one H2 molecule on free-standing graphene with a divacancy rebuilt as three pentagons and three heptagons, physically adsorbed by r²SCAN+rVV10 (remark: the molecule can also react with the sheet) => maximum atomic displacement in the sheet 0.00 Å, M_tot (spin) 0.00 μB